Calculated properties

Q: What does GGA-PBE give for Ta substituting for W in Nb3W in Fm-3m (1 in 8)?
A: The density of states within about 0.4 eV of the Fermi level is 1.085 states/eV per atom.

Task: estimate the MACE-MPA-0 (machine-learned potential) result for CdAl2(100) surface in Immm (7.2 Å film).
Answer: surface energy 0.7 J/m²

Task: estimate the MACE-MPA-0 (machine-learned potential) result for HfTi2N3 in P2/m.
Answer: bulk modulus 256 GPa

Task: estimate the PET-OMAD-S (machine-learned potential) result for ordered InP0.5As0.25Sb0.25 in Cm.
Answer: volume 28 Å³ per atom

Task: estimate the HSE06@PBE result for a 2D form of ordered SnS0.5Se1.5 in Pm (2 layers) (remark: doubtful).
Answer: ionization potential 6.3 eV

Task: estimate the r²SCAN result for Ge substituting for As in InAlAsBi in R3m (1 in 7).
Answer: computed gap between filled and empty levels 0.000 eV

Task: estimate the GGA-PBE result for Ta2NbN3 in P-6.
Answer: lattice constant a 5.235 Å and lattice constant c 2.922 Å

Q: What does r²SCAN+D3(BJ) give for a F_O center (site 1 of 3) in ordered Ba0.5Sr0.5TaO3 in P4/mmm (1 in 24)?
A: The density of states within about 0.4 eV of the Fermi level is 0.260 states/eV per atom.

Q: What does BLYP give for a P_O center (site 2 of 2) in strontium titanate in P4/mmm (under +1% of biaxial strain in the (001) plane, 1 in 18)?
A: The net spin moment of the cell is 1 μB and the largest spin moment on one atom is 0.337 μB.

Task: estimate the GGA-PBE result for ordered Mg0.5Zn0.5O in P3m1.
Answer: shear modulus (Hill average) 44.47 GPa, Young's modulus (Hill average) 118.9 GPa, elastic constant C11 188.9 GPa, elastic constant C12 99.90 GPa, elastic constant C13 86.63 GPa and elastic constant C33 169.3 GPa

Q: What does PET-OMat-S (machine-learned potential) give for a neutral H_i center in HfTh3Pd12 in P-3m1 (32-atom cell, from the pure elements)?
A: The formation energy is 0.5 eV.

Q: What does GGA-PBE give for a neutral V_Mg center (site 5 of 7) in Mg14ZnAl in Amm2 (32-atom cell)?
A: The density of states within about 0.4 eV of the Fermi level is 0.412 states/eV per atom.

Task: estimate the GGA-PBEsol result for ordered Sc0.5In0.5N in R-3m.
Answer: static dielectric constant 43

Experimentally, ZnS (P63mc) has a band gap of 3.83 eV (8H).
Q: What does DFT-LDA give for 8H-zinc sulfide?
A: The computed widest gap near the Fermi level is 2.050 eV and the computed gap between filled and empty levels is 2.050 eV.

Q: What does DFT-LDA give for a 2D form of ordered Hf0.8Zr0.2S2 in C2/m (1 layer) (remark: doubtful: it includes the strain energy of another functional's geometry)?
A: The formation energy is -1.7 eV per atom.

Task: estimate the GGA-PBEsol result for ordered Si2.5Ge0.5C in I-42m.
Answer: formation energy 0.3 eV per atom